(10-10) hexagonal Au<sub>5</sub>Cu surface (space group P-62m), thickness t = 8.5 Å by optB88-vdW -> work function φ 5.40 eV